Computed values

S on Si's site with added H near the interface of Si4O5N2 on Si(001), 2.9 Å into the Si from interface 1 | r2SCAN (remark: one site in one model; this method missed its lab check) | silicon-hydrogen bond length, charge state +1 1.479 Å | harmonic Si–H stretching wavenumber in charge state +1 2217 1/cm | fundamental Si-H stretch frequency (anharmonic), charge state +1 2137 1/cm | harmonic Si–D stretching frequency, charge state +1 1595 1/cm | anharmonic Si-D stretch wavenumber at charge state +1 1554 1/cm
Ti on Si's site with added H near the interface of nitrided SiO2 on the polar faces of 4H-SiC, Si-face 4H-SiC(0001)/nitrided SiO2 interface 1, 3.1 Å on the 4H-SiC side | r2SCAN (remark: one site in one model; its depth differs with its charge; this method missed its lab check) | silicon-hydrogen bond length, charge state -1 1.478 Å | harmonic Si–H stretching wavenumber in charge state -1 2233 1/cm | fundamental Si-H stretch frequency (anharmonic), charge state -1 2163 1/cm | harmonic Si–D stretching frequency, charge state -1 1606 1/cm | anharmonic Si-D stretch wavenumber at charge state -1 1570 1/cm
N vacancy with added H near the Si3N4/Si(001) interface, distance from interface 1 into the amorphous Si3N4: 2.1 Å | r2SCAN (remark: one site in one model; the defect moves or rebonds away from this site; this method missed its lab check) | silicon-hydrogen bond length, charge state 0 1.474 Å | harmonic Si–H stretching wavenumber in charge state 0 2250 1/cm | fundamental Si-H stretch frequency (anharmonic), charge state 0 2181 1/cm | harmonic Si–D stretching frequency, charge state 0 1619 1/cm | anharmonic Si-D stretch wavenumber at charge state 0 1583 1/cm